DFT results

The (102) surface of Ba2LaSF5 (space group P4/nmm) was studied in r2SCAN meta-GGA, where its ionization energy equals 4.67 eV. Within r²SCAN+rVV10, BeGaAsTe (space group R3m) is found to have a volume per atom of 22.5 Å3/atom. When Ga2O3 (C2/m) is measured, the electronic permittivity is 3.57 (β). Within r2SCAN meta-GGA, beta-gallium(III) oxide is found to have a r2SCAN high-frequency relative permittivity of 3.77. Within r2SCAN meta-GGA, the (110) surface plane of orthorhombic HfTi₂Al (space group Cmcm, No. 63) is found to have a surface formation energy of 2.06 J/m². orthorhombic Ir₂SnSb₄Te (space group Pnnm, No. 58) was studied in G0W0 with spin-orbit coupling, where its calculated band gap E_g equals 0.76 eV. rhombohedral Bi₁₂In₁₉RhO₄₈ (space group R3̄, No. 148) was studied in r²SCANh, where its calculated band gap E_g equals 2.97 eV. triclinic Ca₇La₁₆BeSn₈O₄₈ (space group P1, No. 1) was studied in HSE06 hybrid DFT, where its calculated band gap E_g equals 5.74 eV. Within r2SCAN meta-GGA, monoclinic CeThTi₆O₁₆ (space group Cm, No. 8) is found to have a ρ_calc of 5.17 g cm⁻³, an energy relative to the most stable decomposition products of 80 meV/atom and an E_coh of 6.88 eV/atom. orthorhombic AgAlSeS (space group Pna2₁, No. 33) was studied in HSE06 hybrid DFT, where its calculated minimum vertical gap between the valence and conduction bands equals 2.89 eV and its calculated E_g (with SOC) equals 2.86 eV. Within r²SCAN+rVV10, the (0001) surface plane of trigonal ordered Na₁.₅Li₁.₅Sb (space group P3m1, No. 156) is found to have a surface formation energy of 0.32 J/m². The (101̄3) surface plane of trigonal Ti₂BN (space group P3̄m1, No. 164) was studied in r2SCAN meta-GGA, where its workfunction equals 3.71 eV. Ir3Pt5P3 (space group I41md) was studied in r2SCAN meta-GGA, where its net spin moment equals 0.00 μB/atom. Within r²SCAN+rVV10, alpha-tin monoxide (space group P4/nmm, No. 129) (remark: the crystal is unstable) is found to have a ΔE for O₂ release of 5.70 eV per molecule. The (105) surface plane of tetragonal Zr₂Cu₃ (space group I4/mmm, No. 139) was studied in r2SCAN meta-GGA, where its workfunction equals 3.94 eV. Within r2SCAN meta-GGA, orthorhombic V₃Mn₄Al (space group Pmmm, No. 47) is found to have a formation enthalpy of -0.29 eV/atom. Within r2SCAN meta-GGA, hexagonal ErCu₂Al₃ (space group P6/mmm, No. 191) is found to have an incompressibility of 111 GPa.